According to r²SCAN, a defect pair of Be on the Ga site and Mn on the Ga site (Be_Ga–Mn_Ga) in GaN (charge +1, Cs symmetry, local vibrational mode: the 3rd highest of 3 found about its light atoms, in a phonon gap) has a kinetic energy distribution (KED) fraction for one nitrogen atom in the vicinity of the defect of 0.42, a proportion of the vibrational mode's kinetic energy localised on the beryllium of the defect of 0.31, a mode kinetic energy fraction on N at 1.74 Å from the defect Be atom (higher value of 2 such neighbors) of 0.04, a mode kinetic energy fraction on N at 1.74 Å from the defect Be atom (lower value of 2 such neighbors) of 0.03, a squared amplitude of the normalised mass-weighted eigenvector on one N atom at a distance of 1.75 Å from the defect Be of 0.02 and a polar angle θ of the displacement relative to c (defect Be) of 4 degrees.